Computed values

Calculations on an O atom (bonded to 2 Ga and 1 Zn; 2.79 Å from the defect) at an O vacancy holding two H (charge +2; as one H on metal and a hydroxyl; the missing O was bonded to 1 In, 1 Ga and 2 Zn; nearest metals Ga at 1.8 Å, In at 2.1 Å, Zn at 2.4 Å, Zn at 2.5 Å and In at 3.5 Å) in a-InGaZnO4 (cooling rate 270 K/ps) with LAK on r2SCAN geometries (remark: such values missed their lab check; a learned potential made the glass) yield a quadrupole coupling C_Q of ¹⁷O of 5.67 MHz.